Computed values

Compound; Space group; System; Functional; Remark; Electron affinity by DD-RSH-CAM [eV]; Ionisation energy by DD-RSH-CAM at the most stable face [eV]
InSiSe3; P-31m; (0001) surface; DD-RSH-CAM, as a correction to r2SCAN+rVV10; -; 4.65; 6.39
Ga7BN8; Cm, no. 8; (001) surface plane; DD-RSH-CAM, as a correction to r2SCAN+rVV10; from the mean of two faces 0.4 eV apart; 2.84; 6.70